Sc2GaS4 [R-3m], (01-15) surface by DFT-r2SCAN (remark: may be polar) => surface energy σ 0.43 J m⁻²
(130)-oriented orthorhombic CaGa₂O₄ surface [Pnma] by DFT-PBEsol => surface energy σ 0.93 J m⁻²
(001)-oriented tetragonal ScZrNb₁₃ surface [I4mm] by DFT-r2SCAN => surface energy σ 1.03 J m⁻²
(411)-oriented orthorhombic Li₄Nd₃Ge₄ surface [Immm] by DFT-r2SCAN => surface energy σ 1.12 J m⁻²